DFT results

compound, symmetry, case, theory, remark, result
hexagonal Ti₅Ge₃, "P6₃/mcm, no. 193", "Li replacing Ge, 16.7% Li", LDA, -, DOS near EF (about ±0.4 eV) 0.929 states/eV per atom
monoclinic Cu₂HgSnSeTe₃, "Cm, no. 8", "Br replacing Se, 1 in 4", r2SCAN, -, substitution energy 0.3 eV
Ti2Co, I4/mmm, "(101) surface, 11.3 Å film", HSE06, doubtful: it includes the strain energy of another functional's geometry, specific surface energy 2.7 J/m²
tetragonal Cs₃CdCl₅, "I4/mcm, no. 140", "Ga replacing Cd, 1 in 4", SevenNet-0 (machine-learned potential), -, substitution energy -0.2 eV
trigonal Ge₂As₂Te₅, "P-3m1, no. 164", "Mo replacing Ge, 1 in 8", r2SCAN+rVV10, -, unit-cell edge length a 4.105 Å; c-axis lattice parameter 16.81 Å; average distance from the impurity site to the 6 nearest atoms 2.814 Å; per-atom volume change ΔV/V0 -0.556 %
In4Ga4SeTe7, Pm, "Ge substituting for Ga (site 2 of 4), 1 in 8", r2SCAN+D3(BJ), "doubtful: the moment doesn't fit the electron count, so bands are partly filled on this k-mesh", total spin moment ms of the cell 0.556 μB; maximum site-projected spin moment 0.092 μB
MnCo6P4, P-6m2, "Ni substituting for Co (11-fold site), 16.7% Ni", WC, -, DOS near EF (about ±0.4 eV) 0.558 states/eV per atom; spin polarization near the Fermi level -26.66 %; total spin moment ms of the cell 3.737 μB; maximum site-projected spin moment 3.426 μB
tetragonal ScMnGe, "I4/mmm, no. 139", -, PBEsol+SOC, -, magnetic moment 0.5 μB/atom
rhombohedral HgZn₂S₃, "R3m, no. 160", "(11-20) surface plane, 3.9 Å film", HSEsol, -, electron affinity χ 3.4 eV
orthorhombic WMoS₂Se₂, "Pmc2₁, no. 26", "two-dimensional crystal, 1 layer", vdW-DF3-opt2, doubtful: it includes the strain energy of another functional's geometry, E_f -0.8 eV atom⁻¹
hexagonal YRh₄Ga₆, "P-6m2, no. 187", "Pt replacing Rh (9-fold site), 1 in 12", PBEsol, -, substitution energy -0.3 eV
HfIrSn, -, "slab cut parallel to the (110) plane, about 9 Å thick, with Ru for the outermost Ir", r2SCAN, -, calculated energy gap 0.0 eV
Au3Sb2, Ibam, "(010) surface, 17.0 Å film", r2SCAN, -, specific surface energy 0.4 J/m²
Rb2VBr6, Fm-3m, "neutral Rb interstitial, 36-atom cell", PBEsol, -, greatest distance moved by any host atom 1.450 Å
orthorhombic Rb₂AsP₂, "Fmmm, no. 69", "neutral P on the As site, 50-atom cell, from the pure elements", r2SCAN, -, formation energy -0.1 eV
orthorhombic LiCaBi, "Pnma, no. 62", "(010) surface plane, 11.7 Å film", mBEEF, doubtful: it includes the strain energy of another functional's geometry, specific surface energy 0.7 J/m²
NaAcFeH6, P3m1, -, DSH, -, calculated largest Eg near the Fermi energy 5.245 eV; calculated energy gap between occupied and unoccupied states 5.245 eV
monoclinic Mo₂SeTe₃, "P2/m, no. 10", -, r2SCAN, -, me* 0.58 m_0
PdBr2, P42/mnm, -, LDA, -, DOS near EF (about ±0.4 eV) 0.506 states/eV per atom
monoclinic ZrTi₃B₂, "Cm, no. 8", -, PBEsol, -, calculated energy gap 0.0 eV
triclinic In₄Al₄As₅PSb₂, "P1, no. 1", -, mTASK, -, calculated energy gap 1.3 eV
zincblende BeS, -, "Pd replacing Be, 1 in 27", r2SCAN, -, unit-cell edge length a 4.894 Å; average distance from the impurity site to the 4 nearest atoms 2.333 Å; per-atom volume change ΔV/V0 1.557 %
Ca2Pt2In, C2/c, "(010) surface, 8.5 Å film", HSE06, doubtful: it includes the strain energy of another functional's geometry, specific surface energy 0.9 J/m²
cubic YZrMo₄, "F-43m, no. 216", "neutral Y monovacancy, 24-atom cell, from the pure elements", SevenNet-l3i5 (machine-learned potential), -, formation energy 3.4 eV